DFT results

PBEsol run on hexagonal Mg2Cu3Zn [No. 194] finished: shear elastic modulus = 46 GPa, elastic modulus = 119 GPa
r2SCAN+rVV10 run on tetragonal Ag2CdSiTe4 [No. 82] finished: max. principal κL (300 K, BTE, r2SCAN) = 0.77 W/m-K